Simulation summary

| Formula | Case | Functional | Shortest Mn-Al distance from the solute [Å] | Shortest Mn-Ir distance from the solute [Å] | Bader charge of solute Mn [e] | Hirshfeld magnetic moment of the Mn solute [Bohr magnetons] | Manganese solute atomic volume from Voronoi analysis [Å^3] |
|---|---|---|---|---|---|---|---|
| substitutional Mn on the Al site at the Σ3 (112)[1-10] symmetric tilt grain boundary of CsCl-type IrAl | lowest-energy site, one solute atom per 0.88 nm² | r2SCAN meta-GGA | 2.58 | 2.62 | 0.84 | 3.81 | 14.3 |